* rock-salt rubidium chloride in Fm-3m, (001) plane strained biaxially by +3%, remaining dimensions unchanged: PET-MAD-S 1.6 (machine-learned potential) E(ε) − E(0) 8.055 meV per atom, average of the two in-plane principal stresses (tension taken as positive) 1.077 GPa
* GaAlP2 in P3m1, -2% uniaxial strain along [11-20]: DFT (PBEsol) E(ε) − E(0) 3.431 meV per atom, uniaxial stress (+ tensile, − compressive) -2.729 GPa
* Al8Co4Hf in I4/mmm, (110) plane strained biaxially by +4.5%, remaining dimensions unchanged: MACE-MPA-0 (machine-learned potential) E(ε) − E(0) 50.96 meV per atom, average of the two in-plane principal stresses (tension taken as positive) 11.85 GPa
* NbPb2ScO6 in Pmm2, +1.6% [010] uniaxial strain: r2SCAN meta-GGA E(ε) − E(0) 1.774 meV per atom, uniaxial stress (+ tensile, − compressive) 2.701 GPa
* rock-salt titanium nitride, biaxially strained by -4.5% in the (001) plane: MEAM (force field) E(ε) − E(0) 98.70 meV per atom, average of the two in-plane principal stresses (tension taken as positive) -41.11 GPa
* InNaSe2 in R-3m, +2.4% [1-100] uniaxial strain: PET-OMat-S+D3(BJ) (machine-learned potential) E(ε) − E(0) 2.872 meV per atom, uniaxial stress (+ tensile, − compressive) 1.617 GPa
* CuAu-ordered In0.5Ga0.5Sb, +2% [110] uniaxial strain: DFT (PBE) E(ε) − E(0) 1.481 meV per atom, uniaxial stress (+ tensile, − compressive) 0.860 GPa
* Mo2S3Te in P3m1, +1.5% uniaxial strain along [0001], other dimensions held: PBE+D3(BJ) E(ε) − E(0) 0.645 meV per atom, uniaxial stress (+ tensile, − compressive) 0.921 GPa